Simulation summary

r2SCAN+D3(BJ)-ATM predicts that Sc₃AlAs₄S₁₆ (I-4) has a volume of 25.0 Å3/atom.